Simulation summary

LDA run on IrAl3 in P2/c, on the lattice of AgAl3 finished: density of states within about 0.2 eV of the Fermi level = 0.430 states/eV per atom
MACE-MPA-0 (machine-learned potential) run on AlRuGa in Cmcm, no. 63 finished: lowest optical phonon at the zone centre (negative if imaginary) = 114.0 cm⁻¹